Computed values

* ZrHfO4 (space group Pc), defect pair of aluminum incorporated on the hafnium sublattice and tungsten incorporated on the hafnium sublattice (Al_Hf–W_Hf), polar orthorhombic phase, Hf and Zr in alternate (001) planes, charge +1, atom: W with 7 O at 1.84 to 2.24 Å, part of the defect: PBEsol ΔSCF on r2SCAN geometries (remark: such values missed their lab check, which had only other elements) W 4f core-level binding energy shift relative to substitutional W on the Hf site in charge state +2 -0.30 eV
* W(110)/m-HfO2(010)/W(110) (+5.6 O/nm²), W atom (bonded to 1 H at 1.84 Å and 10 W at 2.65 to 3.18 Å; bonded to the added H; 2.1 Å into the electrode from the electrode's outer plane) at interstitial H (3.3 Å into the electrode from the electrode's outer plane) in a stack: r2SCAN ΔSCF (remark: atoms' shifts narrowly missed their lab check; one small model of the interface) W 4f CLS vs. the same atom with the defect absent 0.11 eV